Within PBEsol on HSE06 geometries, an Au-on-Si substitution in 4H-silicon carbide in P63mc (4H polytype, charge 0, spin 3/2, on the hexagonal site of Si, about C3v symmetry, nucleus: Au with 4 C at 2.12 to 2.13 Å, part of the defect and with the most spin) (remark: transition-metal guests' couplings missed their lab check; the orbital term is left out, and may be large) is found to have an isotropic HFCC of gold-197 of -33.1 MHz and a ¹⁹⁷Au anisotropic hyperfine coupling b (A_∥ = a + 2b) of -0.15 MHz.